{"formula": "MnP2SnSe4S2", "case": "sheet", "xc": "MACE-MPA-0 (machine-learned potential)", "remark": "doubtful: the cell and its end members may not have kept one structure", "enthalpy of mixing from the two-dimensional end members MnP2SnS6 and MnP2SnSe6 of the same structure type [meV per atom]": -2.788}
{"formula": "MnP2SnSe5S", "case": "sheet", "xc": "MACE-MPA-0 (machine-learned potential)", "remark": "doubtful: the cell and its end members may not have kept one structure", "enthalpy of mixing from the two-dimensional end members MnP2SnS6 and MnP2SnSe6 of the same structure type [meV per atom]": -1.464}